r2SCAN run on Co4Mo2NbTa in P-4m2, #115, biaxial ε∥ = +1%, (001) plane finished: atomic volume = 13.4 Å3/atom